{"formula": "GdFeO3-type bismuth manganite (001) surface", "case": "thickness t = 10.8 Å", "xc": "HSE06", "net magnetic moment [μB per atom]": 0.8}
{"formula": "Ti2GaC MAX phase", "xc": "PBEsol", "density of states within about 0.2 eV of the Fermi level [states/eV per atom]": 0.339}